Calculated properties

Q: What does ωB97X-D3(BJ) give for gaseous Y(OMe)3⁻ (doublet, anion of: trimethoxoyttrium)?
A: The Y-O distance (center to ligand) is 2.067 Å and the O-Y-O angle is 111 degrees.

Q: What does PBE0-D3(BJ)/SMD//B3LYP-D4 with no outer waters give for the aqueous conversion of [TiCl(OH)4]⁻ (trigonal bipyramidal, singlet) to [TiOCl(OH)2]⁻ (tetrahedral, singlet) (balanced by liquid water) (remark: not checked against measurements)?
A: The standard Gibbs energy change at 25 °C is -4.9 kJ/mol.

Task: estimate the B2GP-PLYP-D3(BJ)//ωB97X-D3(BJ) result for the gas-phase dissociative electron attachment e⁻ + CuH(hfac) → Cu(hfac)⁻ + H (hfac: hexafluoroacetylacetonato) (remark: not checked against measurements; the double hybrid and the other functionals disagree).
Answer: thermochemical threshold energy at 0 K -0.42 eV

Q: What does RPBE on r²SCAN+rVV10 geometries give for Sr (single atom) / free-standing pristine 1L 1T-PtSe₂ (remark: the same calculation in r2SCAN+rVV10 missed its lab check; may not be converged)?
A: The energy relative to the free atom (at the transition state for passing through) is 0.68 eV.

Task: estimate the r²SCAN result for an O atom (bonded to 2 In and 2 Ga; 2.64 Å from the defect) at an O vacancy (charge +2; the missing O was bonded to 3 In and 1 Ga; nearest metals Ga at 2.1 Å, In at 2.2 Å, In at 2.6 Å, In at 2.6 Å and Ga at 3.3 Å) in amorphous ternary oxide containing indium and gallium in a mole ratio of 2 to 1 (remark: such values missed their lab check; a learned potential made the glass).
Answer: quadrupole coupling C_Q of ¹⁷O 2.01 MHz and field-gradient asymmetry η 0.49

Q: What does a collision-limit estimate on ωB97M-V//PBE0-D3(BJ) give for the gas-phase reaction GaH2Me → GaHMe + H (remark: not checked against measurements)?
A: The log10 of an upper bound on the high-pressure rate constant in s⁻¹ (200 °C) is -19.9, the log10 of an upper bound on the high-pressure rate constant in s⁻¹ (300 °C) is -13.4 and the log10 of an upper bound on the high-pressure rate constant in s⁻¹ (400 °C) is -8.8.

Q: What does transition-state theory on CCSD(T)//PBE0-D3(BJ) give for the gas-phase reaction Al(NEtMe)3 + NH3 → Al(NH2)(NEtMe)2 + HNEtMe (remark: not checked against measurements; the saddle lies below the separated products; the reactants first form a complex; the barrier from the reactants' complex may be much higher)?
A: The log10 of the rate per molecule in s⁻¹ under 100 Pa of the co-reactant (200 °C) is 4.6, the log10 of the rate per molecule in s⁻¹ under 100 Pa of the co-reactant (300 °C) is 4.1 and the log10 of the rate per molecule in s⁻¹ under 100 Pa of the co-reactant (400 °C) is 3.8.

Q: What does r²SCAN-D4//ωB97X-D3(BJ) give for the gas-phase reaction e + Co(CO)(NO)(PF₃) → NO⁺ + Co(CO)(PF₃) + 2e (remark: not checked against measurements; the double hybrid and the other functionals disagree)?
A: The thermochemical threshold energy at 0 K is 12.26 eV.

Task: estimate the RPBE on rescaled rev-vdW-DF2 geometries result for outward diffusion of H at the Mo(110) surface (1.8 H atoms/nm², from its most stable site 2.15 to 4.3 Å deep to that up to 2.15 Å deep).
Answer: overall barrier (without zero-point energy) 0.35 eV

Task: estimate the HSE06 on r²SCAN+rVV10 geometries result for wurtzite AlN doped with 16.7% La on the cation sites (biaxially strained (-2%) (0001) film, single Al₄₀La₈N₄₈ SQS, coherent polarization reversal through the layered hexagonal phase).
Answer: theoretical band gap (at the transition state) 2.64 eV

Task: estimate the CCSD(T)//PBE0-D3(BJ) result for the gas-phase reaction Ru(CO)4(PEt3) → Ru(CO)4 + PEt3.
Answer: bond dissociation enthalpy at 298 K 197.4 kJ/mol

Task: estimate the r²SCAN+rVV10 result for ZB Al₀.₆₇Sc₀.₃₃N:Mg,O (4.17% of cations replaced by Mg, 4.17% of anions by O) (zero pressure, one Al₃₀Sc₁₆Mg₂N₄₆O₂ SQS).
Answer: mean Bader charge of Al 2.48 e, mean Bader charge of Sc 1.87 e, mean Bader charge of Mg 1.69 e, mean Bader charge of N -2.27 e and mean Bader charge of O -1.59 e

Q: What does optB88-vdW//r²SCAN+rVV10 give for the reaction N-H* + SiH3(NSi2H6) → N-SiH2(NSi2H6)* + H2 on amorphous Si₃N₄, surface groups: 4.3 NH₂/nm² + 4.3 NH/nm² (1.16 nm² supercell) (remark: r2SCAN+rVV10 missed its lab check on barriers; a lower path may exist; an unconfirmed saddle; its edge-sharing tetrahedra may be unusually reactive; one patch of a glass that a learned potential made; the slab has a lower form)?
A: The activation barrier (from the adsorbed state) is 1.08 eV and the transition-state energy (relative to the separated reactants) is 0.27 eV.

Task: estimate the r²SCAN result for Ag_{Al} in CuAl₂ (copper dialuminide) in I4/mcm.
Answer: relaxation volume (192-site supercell) 1.9 Å³, distance from the defect atom to the nearest Al atom 2.67 Å, displacement of the Ag defect atom from the center of its site 0.14 Å and Bader charge of the Ag defect atom -0.60 e

Q: What does HSE06 give for an O vacancy with added S near the interface of amorphous HfO2 on amorphous In3GaZn2O8 (0.5 Å into the amorphous In3GaZn2O8 from interface 1) (remark: one site in one model; one charge is only metastable; the glass itself may hold the carrier; includes a wider rearrangement of the stack; this method missed its lab check)?
A: The transition level above valence band of amorphous In3GaZn2O8 (+4/+3) is 2.80 eV.

Task: estimate the RPBE//r²SCAN+rVV10 result for the reaction H* + H* → H2(g) (recombinative desorption) at neighbouring atoms of two dimers in one row (Si-H and Si-H) on Si(001)-(2×1):H with a single Sn atom directly beneath the reaction site (2.36 nm² surface cell) (remark: r2SCAN+rVV10 missed its lab check on barriers).
Answer: activation barrier 2.13 eV, reverse barrier (from the adsorbed products) 0.01 eV and overall barrier (largest rise from any state to a later one, desorption included) 2.13 eV